Simulation summary

| Compound | Symmetry | Case | Method | Average Te 3d5/2 core-electron binding energy (CEBE) in the core-hole approach [eV] | Maximum Te 3d5/2 BE difference between sites [eV] |
|---|---|---|---|---|---|
| In2Tl2Te3 | R-3m | element: Te | r2SCAN, with a core hole | 572.77 | 1.55 |
| Al2CaTe4 | R-3m | element: Te | r2SCAN, with a core hole | 572.72 | 1.32 |
| ZnBiRbTe3 | Cmcm | - | r2SCAN, with a core hole | 571.80 | 0.46 |
| ZrTe2Br5 | C2/m | - | r2SCAN, with a core hole | 572.78 | 0.36 |
| Al2MgTe4 | R-3m | element: Te | r2SCAN, with a core hole | 572.65 | 1.27 |